First-principles data

With DFT (r2SCAN), we obtain for Ca6RhPd5 [Cmmm] a Ca–Rh nearest-neighbor distance of 2.99 angstrom and a Ca–Pd nearest-neighbor distance of 3.00 angstrom.
Calculations on Nb12ZnAl3 [Pmmm] with DFT (r2SCAN) yield an average volume per atom of 17.3 Å³ per atom.
Calculations on La4CSe2S [P2/m] with r2SCAN+rVV10 yield a real part of the dielectric function at 633 nm of 1.9 and an imaginary part of the dielectric function at 633 nm of 4.1.
With DFT (r2SCAN), we obtain for Fe2Rh4ZnGa [P4/mmm] a ħω_p (intraband, unscreened) of 4.25 eV, a lowest plasmon excitation energy of 17.73 eV, a solar absorptance of an opaque sample of 43 %, a visible light transmittance of a 10 nm film of 13 %, a bandwidth of hyperbolic dispersion of 0.00 eV and an average imaginary part of the interband relative permittivity (800–2500 nm) of 18.
With DFT (r2SCAN), we obtain for CaRu(BO3)2 [R-3] a mean atoms-in-molecules (AIM) basin volume for Ca of 11.8 Å³, a mean atoms-in-molecules (AIM) basin volume for Ru of 10.6 Å³, a mean atoms-in-molecules (AIM) basin volume for B of 1.6 Å³ and a mean atoms-in-molecules (AIM) basin volume for O of 13.4 Å³.
Calculations on CsLiPuO3 [P21/m] with r2SCAN+U yield a site-projected magnetic moment of Pu of 3.50 μ_B.
With r2SCAN+rVV10, we obtain for Nb2MoSe4S2 [R3m] an E_form of -0.95 eV/atom.
With DFT (r2SCAN), we obtain for Ca2BiSbO6 [R3] an incompressibility of 122 GPa.
With DFT (r2SCAN), we obtain for GaVMo3S8 [R3m] a theoretical band gap Eg of 0.33 eV.
With DFT (r2SCAN), we obtain for ZrWMn [Imma] (remark: metallic, and in good metals electrons carry most of the heat) a K/μ of 2.14, a longitudinal wave speed cL of 5.05 km s⁻¹, a transverse acoustic velocity of 2.71 km s⁻¹, a mean sound speed of 3.02 km s⁻¹, a characteristic Debye temperature Θ of 351 K and a minimum lattice thermal conductivity κ_min of 0.88 W/mK.
Calculations on magnesium silver antimonide [I-4c2] with DFT (r2SCAN) yield an Ag 4d orbital occupancy per atom of 9.9, a centroid of the occupied Ag 4d PDOS (E_VBM = 0) of -5.47 eV, a Sb 5s orbital occupancy per atom of 1.8, a centroid of the occupied Sb 5s PDOS (E_VBM = 0) of -9.64 eV, a Sb 5p orbital occupancy per atom of 4.5 and a centroid of the occupied Sb 5p PDOS (E_VBM = 0) of -2.90 eV.
Calculations on Sb2Si3O9 [P63/m] with r2SCAN+rVV10 yield a mean Bader charge on antimony atoms of 2.11 e, a mean Bader charge on silicon atoms of 3.34 e and a mean Bader charge on oxygen atoms of -1.58 e.